DFT results

At the ωB97M-V//r2SCAN+rVV10 level, the etch reaction HfF4(s) + 2 H(Me2amd)(g) → HfF2(Me2amd)2(g) + 2 HF(g) (Me2amd = N,N'-dimethylacetamidinate) of periodic bulk crystal of HfF4 [C2/c] (remark: only r2SCAN+rVV10 has a lab check's verdict) shows an overall reaction energy per removed atom of 3.30 eV.
At the r²SCAN level, Al on In's site next to C on O's site in bixbyite In2O3 [Ia-3] (charge +2, on the In site with 6 O at 2.13 to 2.23 Å, atom: O with 1 C at 1.29 Å and 2 In at 2.26 to 2.40 Å, 1.3 Å from the defect) shows a QTAIM atomic charge of O in the ground state of -1.29 e and a Δq_Bader(O) relative to the pristine bulk of 0.00 e.
According to ωB97X-D3(BJ), gaseous MoCpCl⁺ (quartet, cation of: chloro(cyclopentadienyl)molybdenum) has a shortest Mo–C bond length (central atom to ligand) of 2.283 angstrom, a longest center-to-ligand Mo–C distance of 2.289 angstrom, a Mo–Cl interatomic distance of 2.222 angstrom and a Cl–Mo–Ct angle (Ct = cyclopentadienyl centroid) of 179 degrees.
According to HSE06, B on Si's site next to interstitial Fe in diamond cubic Si [Fd-3m] (charge +1, spin 2, about Cs symmetry, nucleus: Si with 4 Si at 2.36 to 2.42 Å and 1 Fe at 2.74 Å, 2.74 Å from the atom with the most spin) has an atomic spin population (Voronoi partitioning) of 0.045 electrons, an atomic s spin population ρ_s (PAW sphere) of 0.004 electrons, a p-projected spin magnetization within the atom's PAW sphere of 0.020 electrons and an atomic d spin population ρ_d (PAW sphere) of 0.001 electrons.
According to r²SCAN, Si vacancy in RhSi [Pnma] (remark: not checked against measurements) has a saddle-point volume minus initial-state volume for a jump along b of 2.0 Å³, a harmonic transition state theory (hTST) attempt frequency for jumps along b of 4.8 THz and an unstable-mode frequency (magnitude) at the saddle point for diffusion along the b axis of 5.0 THz.
At the r²SCAN level, decohesion at a (111) layer of ruthenium atoms substituting for copper in copper (Cu) [Fm-3m] (1 Ru per 4 primitive in-plane unit cells (planar density 4.52 × 10¹⁴ cm⁻²), electrically neutral cell, fracture plane between layers initially 2.06 Å apart) (remark: not checked against measurements) shows an ideal work of separation to form two relaxed surfaces of 3.39 J/m^2.
At the r2SCAN-D4//PBE0-D3(BJ) level, the gas-phase reaction Ge2H6 → GeH2 + GeH4 (remark: not checked against measurements) shows a heat of reaction at 298 K (ΔH, negative if exothermic) of 193.3 kJ mol⁻¹.
According to PBE0-D3(BJ)//ωB97M-V, the gas-phase reaction Sc(acac)3 → Sc(CH3C(O)CHC(CH2)O)(acac) + Hacac (Hacac: acetylacetone (enol), acac: acetylacetonate) (remark: the same calculation in ωB97M-V missed its lab check on main-group barriers; the saddle lies below the separated products) has an Eyring activation enthalpy at 298 K (single step) of 170.2 kJ mol⁻¹.